cubic AsRhTi (space group F-43m, no. 216) by DFT-LDA -> formation energy -0.91 eV per atom
tetragonal CuIn2Ni (space group P4/mmm, no. 123) by HSE (remark: doubtful: it includes the strain energy of another functional's geometry) -> formation energy -0.10 eV per atom